DFT results

r²SCAN+rVV10 run on (111) surface of iridium with 25% of its fcc hollows occupied by oxygen in a 2×2 superstructure, surface Ir atom (bonded to O and 9 Ir, and to Si of the adsorbate; 1.2 Å below the adsorbate-free surface's top heavy atom) beside intact adsorbed SiHCl3, adsorbed at an areal density of 0.98/nm² (remark: partly dissociated, with a bond stretched by over 18%; at best metastable, as a reacted form is lower) finished: length of the Ir–O bond = 2.14 angstrom, shortest Ir-Ir bond distance = 2.61 angstrom, d_max(Ir–Ir) = 2.88 angstrom, Ir–Si(ads) bond length = 2.46 angstrom